With PBEsol at r²SCAN's lattice, we obtain for S on O's site in wurtzite ZnO (P63mc) (charge 0, C3v symmetry) an average distance between the defect S atom and 4 neighboring Zn atoms of 2.237 Å.